First-principles data

| Formula | Case | Theory | Remark | Transition level above valence band (+2/0) [eV] |
|---|---|---|---|---|
| interstitially incorporated Zn in amorphous Zn2SiO4 | mean over cells' lowest sites | DD-PBE0 on r2SCAN geometries | not checked against measurements; a learned potential made the glass; a charge between them is left out, as it didn't stay on the guest | 4.09 |